DFT results

Q: What does DFT (PBEsol) give for YMn3Nb3Ge6 in P6mm (-1.6% biaxial strain in the (0001) plane)?
A: The strain perpendicular to the (0001) plane is 0.871 %.

Q: What does rev-vdW-DF2 give for alpha-tin monoxide (+1.5% biaxial strain parallel to (001))?
A: The energy relative to the unstrained structure is 3.702 meV per atom and the average of the two in-plane principal stresses (tension taken as positive) is 2.338 GPa.